Relaxed structures from a DFT study of Zr in place of Al at the 180° domain wall on (21-30) in wurtzite AlN

They can include metastable forms and reference structures, such as a clean host or a free molecule. Learned potentials proposed many of the starting structures, and made any amorphous part.

The defect with the wall at one place (Al161N162Zr, charge +1), relaxed in r2SCAN+rVV10:
324
Lattice="14.9181 0 0 0 8.2116 0 -0.0002 2.931 27.5021" pbc="T T T"
N 2.641 0.24 0.374
N 7.612 0.24 0.374
N 12.586 0.241 0.375
Al 4.555 0.252 0.379
Al 9.526 0.252 0.379
Al 14.5 0.252 0.38
N 0.154 1.982 0.712
Al 2.069 1.97 0.715
N 5.125 1.983 0.713
Al 7.04 1.97 0.715
N 10.098 1.982 0.713
Al 12.012 1.97 0.715
N 2.638 5.527 1.396
Al 4.557 5.529 1.402
N 7.608 5.527 1.396
Al 9.528 5.529 1.402
N 12.582 5.528 1.395
Al 14.502 5.529 1.401
N 0.168 7.277 1.708
Al 2.054 7.271 1.699
N 5.14 7.278 1.709
Al 7.025 7.272 1.699
N 10.112 7.278 1.709
Al 11.998 7.272 1.698
N 2.651 2.59 2.386
Al 4.541 2.588 2.38
N 7.623 2.59 2.386
Al 9.513 2.588 2.379
N 12.596 2.59 2.386
Al 14.487 2.587 2.377
N 0.166 4.34 2.722
Al 2.057 4.345 2.716
N 5.138 4.34 2.726
Al 7.028 4.346 2.717
N 10.11 4.341 2.725
Al 12.001 4.346 2.714
N 2.647 7.865 3.399
Al 4.543 7.867 3.401
N 7.619 7.866 3.399
Al 9.515 7.868 3.399
N 12.592 7.866 3.397
Al 14.489 7.867 3.398
N 0.162 1.412 3.734
Al 2.059 1.411 3.734
N 5.133 1.413 3.738
Al 7.03 1.411 3.734
N 10.106 1.414 3.737
Al 12.003 1.411 3.733
N 2.648 4.93 4.416
Al 4.544 4.93 4.415
N 7.619 4.93 4.416
Al 9.515 4.931 4.412
N 12.593 4.931 4.412
Al 14.49 4.931 4.407
N 0.162 6.689 4.75
Al 2.061 6.69 4.746
Al 7.031 6.69 4.746
Al 12.004 6.691 4.744
N 5.133 6.69 4.754
N 10.106 6.69 4.752
N 2.648 1.998 5.429
Al 4.545 1.997 5.426
N 7.619 1.999 5.43
Al 9.516 1.998 5.423
N 12.593 1.999 5.428
Al 14.491 1.996 5.419
N 0.164 3.754 5.756
Al 2.062 3.756 5.761
N 5.133 3.756 5.77
Al 7.03 3.757 5.763
N 10.105 3.757 5.767
Al 12.001 3.758 5.754
N 2.646 7.276 6.449
Al 4.545 7.276 6.444
N 7.618 7.277 6.447
Al 9.516 7.277 6.439
N 12.593 7.278 6.444
Al 14.492 7.276 6.437
N 0.162 0.824 6.777
Al 2.059 0.825 6.772
N 5.132 0.825 6.785
Al 7.027 0.825 6.773
N 10.106 0.826 6.782
Al 12.001 0.825 6.77
Al 9.51 4.346 7.448
Al 14.489 4.343 7.429
N 2.649 4.339 7.462
Al 4.546 4.344 7.455
N 7.616 4.342 7.462
N 12.592 4.344 7.451
N 0.161 6.094 7.795
Al 2.06 6.095 7.789
N 5.13 6.102 7.804
Al 7.025 6.1 7.788
N 10.103 6.102 7.799
Al 11.998 6.1 7.781
N 2.656 1.414 8.474
Al 4.549 1.41 8.476
N 7.619 1.414 8.472
Al 9.506 1.411 8.467
N 12.595 1.418 8.474
Al 14.487 1.407 8.462
N 0.166 3.168 8.786
Al 2.06 3.167 8.81
N 5.14 3.168 8.815
Al 7.03 3.168 8.813
N 10.099 3.167 8.807
Al 11.981 3.171 8.786
N 2.658 6.678 9.497
Al 4.548 6.693 9.499
N 7.62 6.687 9.489
Al 9.501 6.697 9.486
N 12.596 6.694 9.484
Al 14.481 6.688 9.476
N 0.165 8.42 9.776
Al 2.087 8.429 9.78
N 5.124 8.442 9.814
Al 7.047 8.438 9.791
N 10.082 8.442 9.8
Al 11.998 8.438 9.78
Al 14.453 3.809 10.402
N 2.648 3.765 10.494
Al 4.575 3.791 10.479
N 7.617 3.767 10.493
Al 9.528 3.79 10.475
N 12.55 3.795 10.462
N 0.146 5.51 10.837
Al 2.073 5.495 10.82
N 5.135 5.519 10.838
Al 7.053 5.503 10.821
N 10.082 5.525 10.827
Al 11.988 5.526 10.808
Al 0.252 9.012 11.527
N 2.162 9.034 11.579
Al 5.252 9.046 11.585
N 7.162 9.037 11.579
Al 10.178 9.041 11.575
N 12.091 9.029 11.57
N 14.54 2.521 11.762
Al 2.795 2.535 11.893
N 4.685 2.568 11.918
Al 7.727 2.56 11.925
N 9.661 2.581 11.923
Al 12.61 2.555 11.854
N 2.161 6.115 12.608
Al 5.25 6.119 12.611
N 7.165 6.109 12.606
Al 10.178 6.122 12.603
N 12.1 6.13 12.59
Al 0.249 6.183 12.588
Al 2.767 7.862 12.909
N 4.652 7.867 12.922
Al 7.733 7.859 12.913
N 9.614 7.869 12.924
Al 12.68 7.874 12.908
N 14.577 7.914 12.92
Zr 0.179 3.179 13.587
N 2.242 3.172 13.596
Al 5.257 3.173 13.595
N 7.148 3.174 13.6
Al 10.236 3.175 13.597
N 12.189 3.178 13.597
N 4.667 4.935 13.94
Al 7.74 4.93 13.936
N 9.643 4.926 13.943
Al 2.795 4.966 13.939
Al 12.632 4.995 13.948
N 14.533 5.098 13.975
N 2.161 8.449 14.614
Al 5.258 8.45 14.621
Al 10.199 8.444 14.622
N 12.096 8.434 14.617
N 7.15 8.453 14.614
Al 0.268 8.4 14.65
Al 2.793 1.976 14.986
N 4.671 1.997 14.958
Al 7.738 2.001 14.958
N 9.648 2.006 14.954
Al 12.635 1.965 15.005
N 14.541 1.906 15.079
N 2.162 5.514 15.631
Al 5.256 5.517 15.643
N 7.149 5.515 15.632
Al 10.197 5.519 15.655
N 12.091 5.521 15.655
Al 0.27 5.553 15.697
Al 2.762 7.277 15.982
N 4.655 7.276 15.968
Al 7.725 7.279 15.977
N 9.62 7.28 15.977
Al 12.682 7.278 15.994
N 14.585 7.279 16.012
N 7.148 2.583 16.649
Al 0.268 2.569 16.732
N 2.161 2.58 16.651
Al 5.254 2.584 16.659
Al 10.197 2.587 16.671
N 12.094 2.585 16.674
Al 2.759 4.342 16.998
N 4.654 4.343 16.985
Al 7.725 4.345 16.999
N 9.619 4.345 16.998
Al 12.684 4.344 17.007
N 14.591 4.335 16.993
Al 0.264 7.868 17.703
N 2.162 7.863 17.667
Al 5.241 7.862 17.673
N 7.135 7.862 17.666
Al 10.204 7.864 17.68
N 12.103 7.866 17.677
Al 2.759 9.619 18.022
N 4.652 9.623 18.003
Al 7.723 9.62 18.015
N 9.618 9.621 18.013
Al 12.687 9.621 18.035
N 14.587 9.616 18.051
Al 0.263 4.929 18.705
N 2.16 4.928 18.68
Al 5.238 4.93 18.69
N 7.133 4.93 18.683
Al 10.207 4.931 18.697
N 12.107 4.931 18.691
Al 2.752 6.688 19.031
N 4.647 6.689 19.019
Al 7.722 6.689 19.029
N 9.619 6.69 19.025
Al 12.692 6.69 19.038
N 14.591 6.685 19.033
Al 0.265 10.208 19.736
N 2.162 10.208 19.703
Al 5.238 10.209 19.707
N 7.133 10.209 19.7
Al 10.204 10.209 19.714
N 12.101 10.21 19.713
Al 2.751 3.757 20.046
N 4.647 3.757 20.035
Al 7.721 3.757 20.044
N 9.618 3.757 20.041
N 14.591 3.756 20.045
Al 12.692 3.757 20.052
Al 0.262 7.274 20.732
N 2.16 7.276 20.715
Al 5.236 7.276 20.72
N 7.132 7.276 20.714
Al 10.206 7.277 20.725
N 12.104 7.277 20.721
Al 2.751 9.034 21.064
N 4.647 9.035 21.053
Al 7.72 9.035 21.061
N 9.617 9.035 21.058
Al 12.692 9.034 21.07
N 14.59 9.031 21.07
Al 0.262 4.344 21.744
N 2.159 4.344 21.73
Al 5.235 4.343 21.735
N 7.131 4.343 21.729
Al 10.206 4.343 21.739
N 12.104 4.344 21.735
Al 2.749 6.102 22.075
N 4.646 6.102 22.066
Al 7.721 6.102 22.073
N 9.618 6.102 22.07
Al 12.692 6.102 22.079
N 14.59 6.1 22.075
N 2.16 9.622 22.75
N 7.132 9.622 22.748
Al 0.261 9.621 22.764
Al 5.234 9.622 22.753
Al 10.204 9.622 22.757
N 12.103 9.623 22.755
Al 2.75 3.17 23.086
N 4.646 3.171 23.082
Al 7.721 3.171 23.085
N 9.617 3.171 23.085
Al 12.694 3.17 23.09
N 14.591 3.17 23.087
Al 0.262 6.689 23.769
N 2.16 6.687 23.762
Al 5.235 6.689 23.763
N 7.132 6.687 23.761
Al 10.206 6.689 23.766
N 12.104 6.687 23.765
Al 2.751 8.444 24.102
N 4.647 8.446 24.101
Al 7.722 8.444 24.1
N 9.618 8.446 24.103
Al 12.695 8.444 24.105
N 14.591 8.445 24.107
Al 0.264 3.755 24.786
N 2.155 3.76 24.774
Al 5.237 3.755 24.782
N 7.127 3.76 24.774
Al 10.209 3.755 24.784
N 12.1 3.76 24.777
Al 2.753 5.513 25.12
N 4.642 5.511 25.112
Al 7.724 5.513 25.12
N 9.614 5.511 25.114
Al 12.697 5.513 25.122
N 14.587 5.51 25.115
Al 0.268 9.04 25.805
N 2.154 9.034 25.792
Al 5.24 9.04 25.801
N 7.125 9.034 25.791
Al 10.211 9.04 25.803
N 12.097 9.035 25.794
Al 2.737 10.783 26.098
N 4.657 10.785 26.104
Al 7.708 10.783 26.098
N 9.628 10.785 26.105
Al 12.681 10.783 26.1
N 14.602 10.785 26.106
Al 0.253 6.13 26.786
N 2.168 6.118 26.787
Al 5.225 6.13 26.784
N 7.14 6.118 26.786
Al 10.197 6.13 26.785
N 12.112 6.118 26.788
Al 2.74 7.849 27.121
Al 7.71 7.849 27.121
Al 12.684 7.848 27.122
N 4.653 7.86 27.125
N 9.624 7.86 27.126
N 14.598 7.859 27.126

The defect with the wall at one place (Al161N162Zr, charge +1), relaxed in r2SCAN+rVV10:
324
Lattice="14.9181 0 0 0 8.2116 0 -0.0002 2.931 27.5021" pbc="T T T"
N 2.642 0.241 0.373
N 7.613 0.241 0.375
N 12.586 0.241 0.375
Al 4.556 0.252 0.378
Al 9.527 0.252 0.379
Al 14.5 0.252 0.378
N 0.155 1.982 0.711
Al 2.07 1.97 0.713
N 5.127 1.983 0.713
Al 7.042 1.971 0.715
N 10.098 1.982 0.714
Al 12.013 1.97 0.715
N 2.64 5.528 1.394
Al 4.56 5.529 1.401
N 7.61 5.527 1.397
Al 9.529 5.529 1.403
N 12.583 5.528 1.395
Al 14.503 5.53 1.398
N 0.17 7.277 1.704
Al 2.056 7.272 1.696
N 5.142 7.278 1.708
Al 7.027 7.272 1.699
N 10.113 7.278 1.709
Al 11.999 7.272 1.697
N 2.654 2.59 2.384
Al 4.544 2.588 2.379
N 7.625 2.59 2.388
Al 9.514 2.588 2.381
N 12.598 2.59 2.385
Al 14.488 2.588 2.374
N 0.169 4.34 2.718
Al 2.06 4.346 2.713
N 5.141 4.34 2.725
Al 7.031 4.346 2.718
N 10.112 4.341 2.727
Al 12.002 4.346 2.714
N 2.651 7.867 3.395
Al 4.547 7.868 3.399
N 7.622 7.867 3.399
Al 9.517 7.868 3.4
N 12.595 7.867 3.396
Al 14.491 7.868 3.393
N 0.165 1.412 3.73
Al 2.062 1.411 3.732
N 5.137 1.414 3.738
Al 7.034 1.412 3.737
N 10.108 1.414 3.74
Al 12.005 1.412 3.733
N 2.653 4.931 4.411
Al 4.549 4.93 4.414
N 7.623 4.931 4.418
Al 9.518 4.931 4.416
N 12.595 4.931 4.413
Al 14.492 4.931 4.401
N 0.165 6.688 4.742
Al 2.065 6.69 4.741
Al 7.036 6.691 4.747
Al 12.007 6.691 4.742
N 5.138 6.69 4.751
N 10.109 6.691 4.752
N 2.653 1.999 5.427
Al 4.551 1.999 5.426
N 7.624 1.999 5.433
Al 9.52 1.999 5.427
N 12.597 2 5.428
Al 14.495 1.998 5.413
N 0.168 3.756 5.748
Al 2.066 3.758 5.754
N 5.14 3.757 5.77
Al 7.036 3.758 5.766
N 10.108 3.758 5.773
Al 12.004 3.758 5.756
N 2.653 7.277 6.441
Al 4.551 7.277 6.439
N 7.624 7.278 6.446
Al 9.52 7.278 6.439
N 12.597 7.278 6.44
Al 14.495 7.275 6.427
N 0.168 0.821 6.767
Al 2.066 0.823 6.771
N 5.138 0.824 6.785
Al 7.035 0.825 6.779
N 10.11 0.825 6.786
Al 12.007 0.825 6.771
Al 14.493 4.346 7.421
N 2.658 4.345 7.453
Al 4.555 4.345 7.457
N 7.623 4.345 7.468
Al 9.52 4.345 7.461
N 12.595 4.346 7.455
N 0.167 6.097 7.782
Al 2.066 6.101 7.782
N 5.139 6.105 7.8
Al 7.034 6.106 7.792
N 10.108 6.107 7.801
Al 12.002 6.105 7.781
Al 14.496 1.409 8.444
N 2.654 1.408 8.474
Al 4.554 1.411 8.47
N 7.622 1.409 8.479
Al 9.517 1.412 8.47
N 12.598 1.411 8.472
N 0.171 3.172 8.766
Al 2.068 3.168 8.787
N 5.139 3.17 8.82
Al 7.036 3.167 8.81
N 10.107 3.169 8.824
Al 11.999 3.168 8.792
N 2.66 6.687 9.485
Al 4.553 6.687 9.491
N 7.626 6.695 9.494
Al 9.514 6.692 9.489
N 12.598 6.694 9.482
Al 14.488 6.679 9.462
N 0.175 8.421 9.789
Al 2.068 8.438 9.815
N 5.143 8.445 9.832
Al 7.034 8.449 9.831
N 10.109 8.45 9.835
Al 11.994 8.446 9.812
Al 14.485 3.786 10.418
N 2.664 3.764 10.494
Al 4.555 3.767 10.509
N 7.632 3.754 10.516
Al 9.516 3.764 10.517
N 12.606 3.767 10.493
N 0.151 5.514 10.823
Al 2.081 5.509 10.807
N 5.13 5.512 10.83
Al 7.052 5.507 10.815
N 10.094 5.511 10.823
Al 12.009 5.516 10.802
Al 14.49 9.024 11.427
N 2.649 9.034 11.501
Al 4.57 9.056 11.501
N 7.617 9.058 11.509
Al 9.531 9.07 11.505
N 12.588 9.053 11.486
N 0.18 2.542 11.671
Al 2.117 2.558 11.79
Al 7.038 2.574 11.841
Al 12.027 2.574 11.806
N 5.119 2.584 11.853
N 10.133 2.592 11.863
N 2.16 6.111 12.598
Al 5.241 6.115 12.606
N 7.156 6.103 12.602
Al 10.186 6.128 12.591
N 12.102 6.132 12.584
Al 0.258 6.194 12.574
Al 2.755 7.838 12.945
N 4.664 7.847 12.945
Al 7.712 7.842 12.941
N 9.627 7.857 12.941
Al 12.674 7.861 12.937
N 14.6 7.912 12.938
Zr 0.048 3.171 13.602
N 2.163 3.17 13.602
Al 5.232 3.182 13.633
N 7.152 3.18 13.622
Al 10.23 3.183 13.633
N 12.264 3.177 13.616
Al 2.761 4.942 13.93
N 4.639 4.931 13.937
Al 7.743 4.922 13.929
N 9.648 4.928 13.938
Al 12.635 5.011 13.954
N 14.533 5.123 13.972
N 2.152 8.446 14.621
Al 10.195 8.441 14.618
N 12.086 8.432 14.623
Al 5.249 8.454 14.616
N 7.14 8.461 14.617
Al 0.267 8.391 14.655
Al 2.757 1.986 14.967
N 4.639 1.996 14.956
Al 7.738 2.005 14.95
N 9.648 2.004 14.956
Al 12.632 1.952 15.029
N 14.53 1.877 15.11
N 2.158 5.514 15.631
Al 5.245 5.519 15.636
N 7.142 5.517 15.624
Al 10.189 5.525 15.658
N 12.083 5.523 15.659
Al 0.27 5.553 15.698
Al 2.76 7.275 15.986
N 4.653 7.278 15.97
Al 7.715 7.279 15.98
N 9.611 7.283 15.98
Al 12.681 7.276 16.005
N 14.579 7.274 16.022
N 7.14 2.58 16.645
Al 0.266 2.564 16.742
N 2.155 2.578 16.653
Al 5.243 2.582 16.656
Al 10.189 2.587 16.68
N 12.083 2.584 16.686
Al 2.754 4.341 16.995
N 4.649 4.342 16.982
Al 7.714 4.345 16.994
N 9.61 4.346 16.996
Al 12.679 4.343 17.01
N 14.585 4.331 16.99
Al 0.261 7.867 17.708
N 2.159 7.862 17.669
Al 5.235 7.861 17.674
N 7.13 7.861 17.667
Al 10.197 7.865 17.682
N 12.096 7.867 17.682
Al 2.754 9.619 18.02
N 4.648 9.623 18.003
Al 7.714 9.621 18.014
N 9.609 9.621 18.016
Al 12.683 9.62 18.045
N 14.581 9.614 18.062
Al 0.258 4.928 18.704
N 2.155 4.927 18.679
Al 5.233 4.929 18.688
N 7.128 4.929 18.681
Al 10.2 4.931 18.698
N 12.101 4.93 18.692
Al 2.747 6.687 19.032
N 4.643 6.688 19.02
Al 7.716 6.689 19.029
N 9.614 6.689 19.027
Al 12.687 6.689 19.041
N 14.586 6.683 19.036
Al 0.262 10.207 19.742
N 2.159 10.207 19.704
Al 5.233 10.209 19.707
N 7.128 10.209 19.7
Al 10.198 10.209 19.716
N 12.095 10.21 19.719
Al 2.748 3.756 20.045
N 4.643 3.757 20.034
Al 7.716 3.757 20.043
N 9.613 3.757 20.041
N 14.587 3.755 20.046
Al 12.688 3.756 20.054
Al 0.259 7.273 20.734
N 2.156 7.275 20.716
Al 5.232 7.275 20.72
N 7.128 7.275 20.715
Al 10.201 7.276 20.726
N 12.1 7.277 20.724
Al 2.748 9.033 21.064
N 4.644 9.034 21.053
Al 7.716 9.034 21.061
N 9.612 9.034 21.06
Al 12.688 9.034 21.073
N 14.587 9.03 21.073
Al 0.259 4.343 21.744
N 2.156 4.343 21.73
Al 5.232 4.343 21.734
N 7.128 4.343 21.729
Al 10.202 4.343 21.74
N 12.1 4.344 21.737
Al 2.747 6.101 22.075
N 4.643 6.101 22.067
Al 7.717 6.102 22.074
N 9.614 6.101 22.071
Al 12.69 6.102 22.081
N 14.587 6.1 22.076
N 7.129 9.622 22.748
Al 0.259 9.62 22.766
N 2.158 9.622 22.75
Al 5.231 9.621 22.753
Al 10.201 9.622 22.758
N 12.1 9.623 22.757
Al 2.748 3.17 23.085
N 4.644 3.17 23.082
Al 7.719 3.17 23.085
N 9.615 3.17 23.086
Al 12.691 3.17 23.09
N 14.589 3.169 23.088
Al 0.261 6.688 23.769
N 2.158 6.686 23.762
Al 5.233 6.688 23.763
N 7.13 6.686 23.761
Al 10.204 6.689 23.766
N 12.102 6.687 23.766
Al 2.75 8.444 24.102
N 4.645 8.445 24.101
Al 7.72 8.444 24.101
N 9.616 8.445 24.104
Al 12.693 8.444 24.106
N 14.589 8.444 24.108
Al 0.263 3.755 24.786
N 2.154 3.76 24.774
Al 5.236 3.755 24.781
N 7.126 3.76 24.774
Al 10.207 3.755 24.785
N 12.098 3.76 24.777
Al 2.752 5.512 25.12
N 4.642 5.511 25.112
Al 7.723 5.513 25.12
N 9.613 5.511 25.115
Al 12.696 5.512 25.123
N 14.586 5.51 25.116
Al 0.267 9.04 25.804
N 2.153 9.034 25.792
Al 5.24 9.04 25.8
N 7.125 9.034 25.792
Al 10.21 9.04 25.803
N 12.096 9.034 25.795
Al 2.738 10.783 26.097
N 4.657 10.785 26.103
Al 7.708 10.783 26.098
N 9.628 10.785 26.105
Al 12.681 10.783 26.099
N 14.601 10.784 26.104
Al 0.253 6.13 26.785
N 2.168 6.118 26.786
Al 5.226 6.13 26.784
N 7.14 6.118 26.787
Al 10.196 6.13 26.786
N 12.111 6.118 26.788
Al 2.741 7.849 27.12
Al 7.711 7.849 27.122
Al 12.683 7.848 27.122
N 4.655 7.86 27.125
N 9.625 7.86 27.128
N 14.597 7.859 27.125

The defect with the wall at one place (Al161N162Zr, charge +1), relaxed in r2SCAN+rVV10:
324
Lattice="14.9181 0 0 0 8.2116 0 -0.0002 2.931 27.5021" pbc="T T T"
N 2.643 0.241 0.373
N 7.613 0.241 0.375
N 12.586 0.241 0.375
Al 4.557 0.252 0.378
Al 9.527 0.252 0.379
Al 14.501 0.252 0.378
N 0.156 1.982 0.711
Al 2.07 1.97 0.714
N 5.127 1.983 0.713
Al 7.042 1.971 0.716
N 10.098 1.982 0.714
Al 12.013 1.97 0.715
N 2.64 5.528 1.394
Al 4.56 5.529 1.401
N 7.61 5.527 1.397
Al 9.529 5.53 1.402
N 12.583 5.528 1.395
Al 14.503 5.53 1.398
N 0.17 7.277 1.705
Al 2.056 7.272 1.696
N 5.142 7.278 1.709
Al 7.027 7.273 1.7
N 10.113 7.278 1.709
Al 11.999 7.272 1.697
N 2.654 2.59 2.385
Al 4.544 2.588 2.38
N 7.625 2.59 2.388
Al 9.514 2.588 2.38
N 12.598 2.591 2.385
Al 14.488 2.588 2.375
N 0.169 4.34 2.717
Al 2.06 4.346 2.712
N 5.141 4.341 2.725
Al 7.031 4.346 2.718
N 10.111 4.341 2.727
Al 12.002 4.346 2.713
N 2.65 7.867 3.396
Al 4.546 7.868 3.399
N 7.622 7.867 3.4
Al 9.517 7.869 3.4
N 12.594 7.867 3.396
Al 14.491 7.868 3.394
N 0.165 1.413 3.73
Al 2.062 1.412 3.732
N 5.137 1.414 3.739
Al 7.033 1.412 3.737
N 10.108 1.415 3.74
Al 12.005 1.412 3.733
N 2.653 4.932 4.41
Al 4.548 4.931 4.413
N 7.623 4.931 4.418
Al 9.518 4.932 4.415
N 12.595 4.932 4.411
Al 14.491 4.932 4.401
N 0.165 6.689 4.743
Al 2.064 6.691 4.742
Al 7.035 6.692 4.748
Al 12.007 6.692 4.742
N 5.137 6.691 4.753
N 10.108 6.691 4.753
N 2.653 1.999 5.428
Al 4.55 1.999 5.426
N 7.623 1.999 5.434
Al 9.519 1.999 5.427
N 12.596 2 5.428
Al 14.494 1.998 5.414
N 0.167 3.756 5.746
Al 2.065 3.759 5.753
N 5.139 3.758 5.769
Al 7.035 3.759 5.765
N 10.107 3.758 5.771
Al 12.003 3.759 5.754
N 2.652 7.278 6.442
Al 4.55 7.278 6.441
N 7.622 7.278 6.448
Al 9.518 7.279 6.44
N 12.597 7.279 6.44
Al 14.495 7.277 6.427
N 0.167 0.823 6.769
Al 2.065 0.825 6.772
N 5.137 0.826 6.787
Al 7.033 0.826 6.78
N 10.109 0.826 6.787
Al 12.006 0.826 6.771
Al 14.491 4.346 7.418
N 2.657 4.346 7.45
Al 4.554 4.345 7.454
N 7.623 4.346 7.465
Al 9.518 4.346 7.457
N 12.594 4.347 7.451
N 0.167 6.096 7.782
Al 2.067 6.101 7.785
N 5.138 6.104 7.801
Al 7.034 6.105 7.796
N 10.107 6.106 7.8
Al 12.002 6.105 7.781
Al 14.497 1.41 8.448
N 2.652 1.413 8.476
Al 4.553 1.412 8.475
N 7.621 1.412 8.481
Al 9.517 1.413 8.473
N 12.598 1.415 8.473
N 0.17 3.177 8.763
Al 2.068 3.175 8.787
N 5.139 3.174 8.817
Al 7.035 3.173 8.81
N 10.107 3.173 8.82
Al 11.999 3.173 8.789
N 2.652 6.682 9.49
Al 4.553 6.689 9.488
N 7.62 6.689 9.498
Al 9.514 6.695 9.484
N 12.595 6.69 9.481
Al 14.49 6.681 9.456
N 0.17 8.425 9.794
Al 2.069 8.438 9.809
N 5.136 8.449 9.836
Al 7.032 8.448 9.826
Al 11.996 8.447 9.807
N 10.105 8.454 9.838
Al 14.485 3.782 10.415
N 2.66 3.772 10.491
Al 4.556 3.763 10.505
N 7.628 3.759 10.514
Al 9.518 3.76 10.511
N 12.603 3.772 10.488
Al 2.06 5.522 10.847
N 10.107 5.516 10.842
Al 11.989 5.523 10.824
N 0.158 5.519 10.852
N 5.143 5.516 10.854
Al 7.035 5.516 10.854
N 2.663 9.022 11.52
Al 4.555 9.034 11.532
N 7.627 9.041 11.528
N 12.604 9.038 11.51
Al 14.482 9.005 11.457
Al 9.511 9.051 11.53
N 0.178 2.538 11.665
Al 2.122 2.562 11.781
N 5.114 2.579 11.847
Al 7.038 2.576 11.832
Al 12.028 2.576 11.797
N 10.128 2.586 11.854
N 2.633 6.118 12.529
Al 4.56 6.131 12.521
N 7.626 6.116 12.53
Al 9.534 6.137 12.512
N 12.556 6.144 12.5
Al 14.462 6.207 12.488
Al 11.991 7.875 12.848
N 0.15 7.915 12.86
Al 2.073 7.856 12.859
N 5.134 7.86 12.87
Al 7.052 7.851 12.86
N 10.088 7.874 12.863
Zr 0.056 3.175 13.596
N 2.165 3.162 13.598
Al 5.234 3.184 13.625
N 7.15 3.173 13.615
Al 10.234 3.184 13.622
N 12.256 3.174 13.607
Al 2.752 4.916 13.967
N 4.653 4.913 13.959
Al 7.732 4.9 13.958
N 9.674 4.917 13.952
Al 12.61 4.994 13.972
N 14.55 5.105 13.998
N 2.162 8.447 14.647
N 12.099 8.433 14.644
Al 5.238 8.46 14.65
N 7.159 8.463 14.639
Al 0.252 8.396 14.687
Al 10.177 8.449 14.651
Al 7.741 1.998 14.945
Al 12.636 1.948 15.022
Al 2.761 1.976 14.964
N 4.639 1.998 14.953
N 9.646 2.01 14.952
N 14.529 1.882 15.106
N 2.155 5.515 15.64
Al 5.249 5.516 15.631
N 7.141 5.518 15.626
Al 10.193 5.524 15.654
N 12.082 5.527 15.662
Al 0.272 5.55 15.702
Al 2.763 7.274 15.982
N 4.65 7.272 15.972
Al 7.719 7.279 15.976
N 9.608 7.276 15.983
Al 12.684 7.278 16.001
N 14.576 7.268 16.029
N 7.142 2.583 16.641
Al 0.268 2.566 16.741
N 2.157 2.579 16.651
Al 5.244 2.585 16.656
Al 10.191 2.591 16.678
N 12.085 2.586 16.681
Al 2.757 4.339 17.002
N 4.652 4.344 16.985
Al 7.716 4.344 16.997
N 9.612 4.348 16.998
Al 12.682 4.342 17.012
N 14.586 4.331 16.997
Al 0.264 7.865 17.713
N 2.16 7.859 17.671
Al 5.237 7.859 17.677
N 7.13 7.859 17.667
Al 10.199 7.863 17.685
N 12.097 7.865 17.683
Al 2.755 9.617 18.018
N 4.65 9.622 18.001
Al 7.714 9.62 18.011
N 9.611 9.621 18.012
Al 12.684 9.619 18.041
N 14.583 9.613 18.06
Al 0.26 4.927 18.708
N 2.157 4.926 18.683
Al 5.234 4.929 18.689
N 7.129 4.929 18.682
Al 10.202 4.931 18.698
N 12.102 4.931 18.693
Al 2.748 6.686 19.033
N 4.644 6.687 19.021
Al 7.717 6.689 19.03
N 9.615 6.689 19.028
Al 12.688 6.689 19.042
N 14.587 6.682 19.039
Al 0.263 10.206 19.741
N 2.16 10.207 19.703
Al 5.234 10.208 19.706
N 7.129 10.208 19.698
Al 10.199 10.209 19.715
N 12.096 10.21 19.717
Al 2.749 3.755 20.047
N 4.644 3.755 20.035
Al 7.717 3.756 20.043
N 9.614 3.756 20.041
N 14.588 3.754 20.049
Al 12.688 3.756 20.055
Al 0.26 7.273 20.736
N 2.157 7.274 20.718
Al 5.233 7.274 20.721
N 7.129 7.275 20.715
Al 10.203 7.276 20.727
N 12.101 7.276 20.724
Al 2.749 9.033 21.064
N 4.645 9.034 21.053
Al 7.717 9.034 21.06
N 9.614 9.034 21.059
Al 12.689 9.034 21.072
N 14.587 9.03 21.073
Al 0.26 4.343 21.745
N 2.157 4.342 21.731
Al 5.233 4.342 21.735
N 7.129 4.343 21.729
Al 10.203 4.343 21.74
N 12.101 4.344 21.737
Al 2.748 6.101 22.076
N 4.644 6.1 22.068
Al 7.718 6.101 22.074
N 9.615 6.101 22.072
Al 12.69 6.101 22.081
N 14.588 6.099 22.078
N 7.13 9.622 22.748
Al 0.26 9.62 22.766
N 2.159 9.621 22.75
Al 5.232 9.621 22.753
Al 10.202 9.621 22.757
N 12.101 9.622 22.756
Al 2.749 3.17 23.086
N 4.644 3.17 23.082
Al 7.72 3.17 23.085
N 9.615 3.17 23.086
Al 12.692 3.17 23.091
N 14.589 3.169 23.089
Al 0.261 6.688 23.77
N 2.159 6.686 23.763
Al 5.234 6.688 23.763
N 7.131 6.686 23.761
Al 10.205 6.689 23.767
N 12.102 6.687 23.767
Al 2.751 8.443 24.102
N 4.646 8.445 24.101
Al 7.721 8.444 24.1
N 9.617 8.445 24.104
Al 12.693 8.444 24.105
N 14.59 8.444 24.108
Al 0.264 3.755 24.786
N 2.155 3.76 24.774
Al 5.237 3.755 24.782
N 7.127 3.76 24.774
Al 10.208 3.755 24.785
N 12.099 3.76 24.777
Al 2.753 5.512 25.121
N 4.642 5.51 25.113
Al 7.724 5.512 25.12
N 9.613 5.51 25.115
Al 12.696 5.512 25.123
N 14.587 5.509 25.116
Al 0.268 9.04 25.804
N 2.154 9.034 25.792
Al 5.241 9.04 25.8
N 7.126 9.034 25.791
Al 10.211 9.04 25.803
N 12.097 9.035 25.794
Al 2.738 10.783 26.098
N 4.657 10.785 26.103
Al 7.708 10.783 26.098
N 9.628 10.785 26.105
Al 12.681 10.783 26.099
N 14.601 10.784 26.105
Al 0.254 6.13 26.785
N 2.168 6.118 26.786
Al 5.226 6.13 26.784
N 7.141 6.118 26.787
Al 10.197 6.13 26.786
N 12.111 6.118 26.788
Al 2.741 7.849 27.12
Al 7.711 7.849 27.121
Al 12.684 7.848 27.121
N 4.655 7.86 27.125
N 9.625 7.86 27.127
N 14.598 7.859 27.125
